amorphous Al0.68B0.32O1.5
functional: r²SCAN+rVV10
remark: a learned potential made the glass
density: 2.804 g/cm³
Young's modulus: 118 GPa
mean coordination of the cations: 4.12
mean bond length: 1.708 Å
formation energy: -2.99 eV/atom

amorphous Ti0.37La0.32Zr0.31O1.84
functional: r²SCAN
remark: a learned potential made the glass
static dielectric constant: 24.0

amorphous As24Ge10Se66
functional: r²SCAN with HSE06's shift
remark: a learned potential made the glass; this method failed a lab check: Tauc gap, between like materials
theoretical Tauc gap: 1.66 eV

amorphous Hf0.55Nb0.45O2.225
functional: r²SCAN
remark: a learned potential made the glass
static dielectric constant: 22.1

amorphous Ge32Te68
functional: r²SCAN with HSE06's shift
remark: a learned potential made the glass; this method failed a lab check: Tauc gap, between like materials
theoretical Tauc gap: 0.479 eV

amorphous Sn0.45Zn0.26W0.18Ga0.11O1.865
functional: r²SCAN
remark: a learned potential made the glass
static dielectric constant: 14.0

amorphous Si–N–H (57 at.% Si, 17 at.% N and 26 at.% H, 2.455 g/cm3)
functional: r²SCAN
remark: a learned potential made the glass
static dielectric constant: 14.1

amorphous LaSiTaOxNy (La:Si:Ta = 39:39:22, O:N = 77:23)
functional: HSE
remark: a learned potential made the glass
theoretical gap with tail states: 3.85 eV

amorphous Sn59In41 oxide
functional: r²SCAN
remark: a learned potential made the glass
static dielectric constant: 14.7

melt-quenched amorphous B2O3-CaO (molar ratio 46:54)
functional: r²SCAN
remark: a learned potential made the glass
static dielectric constant: 7.76

amorphous Sn53Hf23In17Ga7 oxide
functional: r²SCAN with HSE06's shift
remark: a learned potential made the glass
refractive index at 633 nm: 2.061

amorphous Al0.82La0.1Y0.08O1.5
functional: r²SCAN
remark: a learned potential made the glass
static dielectric constant: 11.2

amorphous Al0.57Mg0.33Si0.1O1.385
functional: r²SCAN+rVV10
remark: a learned potential made the glass
density: 3.003 g/cm³
Young's modulus: 133 GPa
mean coordination of the cations: 4.53
mean bond length: 1.867 Å
formation energy: -3.12 eV/atom

amorphous SiSrOxNy (Si:Sr = 87:13, O:N = 33:67)
functional: r²SCAN+rVV10
remark: a learned potential made the glass
density: 3.098 g/cm³
Young's modulus: 144 GPa
mean coordination of the cations: 4.39
mean bond length: 1.931 Å
formation energy: -1.69 eV/atom

amorphous Ge50Se37Si13
functional: r²SCAN+rVV10
remark: a learned potential made the glass
density: 4.503 g/cm³
Young's modulus: 45.9 GPa
mean coordination: 3.26
mean bond length: 2.434 Å
formation energy: -0.0691 eV/atom

B21Co23Fe56 glass
functional: r²SCAN
remark: a learned potential made the glass
density: 7.577 g/cm³
mean coordination: 12.2
mean bond length: 2.455 Å
formation energy: 0.00687 eV/atom